First-principles data

rev-vdW-DF2 run on trigonal MoReSe₂Te₂ in P3m1 finished: density of states within about 0.2 eV of the Fermi level = 0.612 states/eV per atom
SCAN run on Ag2PbSnS4 in C2/m finished: density of states within about 0.2 eV of the Fermi level = 0.196 states/eV per atom
PW91 run on NiAgCuAl in F-43m finished: density of states within about 0.2 eV of the Fermi level = 0.444 states/eV per atom, mean Fermi velocity = 7.809 10⁵ m/s
DFT-PBE run on monoclinic WP₂, biaxially strained by -1.5% in the (001) plane, cell otherwise fixed finished: density of states within about 0.2 eV of the Fermi level = 0.268 states/eV per atom, energy relative to the unstrained cell = 9.543 meV/atom, mean in-plane stress, positive in tension = -7.063 GPa
DFT-PBEsol run on rhombohedral Ge₅SiC₂ in R3m, -1% (0001) biaxial strain finished: density of states within about 0.2 eV of the Fermi level = 0.141 states/eV per atom
DFT-r2SCAN run on orthorhombic PtCo₅Si₃ in Amm2 finished: density of states within about 0.2 eV of the Fermi level = 0.504 states/eV per atom, spin polarisation near the Fermi level = -65.58 %, largest spin moment on one atom = 1.405 μB
PBEsol+D3+SOC run on tetragonal SbSe₃ in P4/mmm, sheared by +3.6% between the [001] and [100] axes finished: density of states within about 0.2 eV of the Fermi level = 0.558 states/eV per atom
WC run on monoclinic NbW₂CN₂ in Cm, +1.5% (001) biaxial strain finished: density of states within about 0.2 eV of the Fermi level = 0.303 states/eV per atom
MS2 run on tetragonal La₂BiScO₆ in P4/mmm finished: density of states within about 0.2 eV of the Fermi level = 0.364 states/eV per atom
DFT (LDA) run on hexagonal TaZr₃C₄ in P-6m2 (remark: doubtful) finished: density of states within about 0.2 eV of the Fermi level = 0.225 states/eV per atom
DFT-PBEsol run on trigonal FeNi₂O₃ in P-3m1, -0.8% (10-10) biaxial strain (remark: not the ground state) finished: density of states within about 0.2 eV of the Fermi level = 1.007 states/eV per atom, spin polarisation near the Fermi level = -37.00 %, largest spin moment on one atom = 3.489 μB, energy relative to the unstrained cell = 0.686 meV/atom, mean in-plane stress, positive in tension = -1.190 GPa
revPBE run on cubic Laves phase LuAl2 in Fd-3m finished: density of states within about 0.2 eV of the Fermi level = 0.574 states/eV per atom